DFT results

| Compound | Symmetry | Method | Remark | ScInSi2O7–ScAlSi2O7 mixing energy (C2 endmembers as reference) [meV atom⁻¹] |
|---|---|---|---|---|
| Sc2AlInSi4O14 | C2 | MS2 | doubtful: it includes the strain energy of another functional's geometry | 12.96 |